Calculations on monoclinic CoNiO₇P₂ (No. 5) with r2SCAN+U yield an elastic stiffness constant C11 of 249 GPa, an elastic stiffness constant C12 of 76.9 GPa, an elastic stiffness constant C13 of 106 GPa, an elastic stiffness constant C22 of 234 GPa, an elastic stiffness constant C23 of 133 GPa and an elastic stiffness constant C33 of 231 GPa.
Calculations on monoclinic C₈H₁₀O₅ (No. 4) with r2SCAN+rVV10 yield an elastic stiffness constant C46 of -2.7 GPa.
Calculations on monoclinic MgO₁₁P₄ (No. 14) with r2SCAN yield an elastic stiffness constant C11 of 60.7 GPa, an elastic stiffness constant C12 of 15.4 GPa, an elastic stiffness constant C13 of 16.9 GPa, an elastic stiffness constant C22 of 118 GPa, an elastic stiffness constant C23 of 40.1 GPa and an elastic stiffness constant C33 of 126 GPa.
With r2SCAN+rVV10, we obtain for cubic Rb₄S₄Sn (No. 218) an elastic stiffness constant C11 of 39.2 GPa, an elastic stiffness constant C12 of 14.5 GPa and an elastic stiffness constant C44 of 6.9 GPa.